Simulation summary

OFR2 predicts that Ga1 Sb1 Sn1 (#164) (-1.5% uniaxial strain parallel to [11̄00]) has a mean atomic volume of 30.4 A^3/atom.
WC predicts that Cl6 Cs2 K1 Rh1 (#225) has a mean atomic volume of 29.1 A^3/atom.